At the RPBE level, the Σ3 (44-5)/(-2-27)[1-10] asymmetric tilt grain boundary in bcc Mo (remark: not checked against measurements) shows a work of separation (W_sep) of 4.91 J m⁻².
At the RPBE level, the Σ25(710) STGB (rotation axis [001]) in face-centered cubic Cu (remark: not checked against measurements; a lower structure may exist; may depend on the cell's size) shows a work of separation (W_sep) of 1.99 J m⁻².